Within r²SCAN, Ta2W2As (P4/nmm) is found to have a shear modulus G of 100 GPa and a modulus of elasticity in tension of 245 GPa.
Within r²SCAN, TiTaN3 (R3c) is found to have a shear modulus G of 109 GPa and a modulus of elasticity in tension of 286 GPa.
Within r²SCAN+rVV10, Bi10MnTe7 (P3m1) is found to have a shear modulus G of 19 GPa and a modulus of elasticity in tension of 48 GPa.
YSn2Ge (Cmcm) was studied in r²SCAN, where its shear modulus G equals 43 GPa and its modulus of elasticity in tension equals 107 GPa.
Within GGA-PBEsol, Al5Mo7N14 (Cmcm) is found to have a shear modulus G of 202 GPa and a modulus of elasticity in tension of 490 GPa.
BaLa5AlO2Te (P4/mmm) was studied in r²SCAN+rVV10, where its shear modulus G equals 29 GPa and its modulus of elasticity in tension equals 75 GPa.
Ta3Ir4Zn (P2/m) was studied in DFT-LDA, where its shear modulus G equals 102 GPa and its modulus of elasticity in tension equals 273 GPa.
KCN (Pmmn) was studied in r²SCAN, where its shear modulus G equals 6 GPa and its modulus of elasticity in tension equals 16 GPa.
Within r²SCAN, Ca3Zn3Al10Te20 (P1) is found to have a shear modulus G of 18 GPa and a modulus of elasticity in tension of 45 GPa.
V13O16 (I-43m) was studied in r²SCAN, where its shear modulus G equals 78 GPa and its modulus of elasticity in tension equals 205 GPa.
BIT (Pc) was studied in r²SCAN, where its shear modulus G equals 53 GPa and its modulus of elasticity in tension equals 132 GPa.
Within r²SCAN, Ir13Al12Si16 (Pm-3m) is found to have a shear modulus G of 66 GPa and a modulus of elasticity in tension of 177 GPa.
NaCu5S3 (P6_322) was studied in r²SCAN, where its shear modulus G equals 25 GPa and its modulus of elasticity in tension equals 64 GPa.
Ba2La2Bi3 (R-3m) was studied in r²SCAN+rVV10, where its shear modulus G equals 12 GPa and its modulus of elasticity in tension equals 30 GPa.
PbReO4 (Cmcm) was studied in r²SCAN, where its shear modulus G equals 65 GPa and its modulus of elasticity in tension equals 164 GPa.
ZnReSiO2N2 (P-4m2) was studied in r²SCAN, where its shear modulus G equals 101 GPa and its modulus of elasticity in tension equals 267 GPa.
Ca3Ag4ZnAs4S12 (R3) was studied in r²SCAN, where its shear modulus G equals 9 GPa and its modulus of elasticity in tension equals 23 GPa.
Within r²SCAN, Y2Al25N27 (Imm2) is found to have a shear modulus G of 105 GPa and a modulus of elasticity in tension of 267 GPa.
Within r²SCAN+rVV10, W2SiS6 (P2) is found to have a shear modulus G of 20 GPa and a modulus of elasticity in tension of 49 GPa.
dicobalt boride (I4/mcm) was studied in r²SCAN, where its shear modulus G equals 134 GPa and its modulus of elasticity in tension equals 346 GPa.
La4ThO5Te3 (P4/nmm) was studied in r²SCAN, where its shear modulus G equals 33 GPa and its modulus of elasticity in tension equals 83 GPa.
CoGaAl2O6 (Pc) was studied in r²SCAN, where its shear modulus G equals 148 GPa and its modulus of elasticity in tension equals 372 GPa.
Within r²SCAN+rVV10, MgHg2Cd8RhS12 (P1) is found to have a shear modulus G of 16 GPa and a modulus of elasticity in tension of 45 GPa.
Ta2AlSi2 (P4/mbm) was studied in r²SCAN, where its shear modulus G equals 86.2 GPa and its modulus of elasticity in tension equals 226 GPa.